| Compound | Case | Functional | Remark | Work function Φ of the uncoated substrate [eV] |
|---|---|---|---|---|
| bare Cu(111) | ordered monolayer of the thiol C18H38S (R-SH → RS* + ½ H2, R = octadecyl), 4.55 molecules per nm², 1 per cell | r2SCAN+rVV10 on rev-vdW-DF2 geometries | not checked against measurements | 4.96 |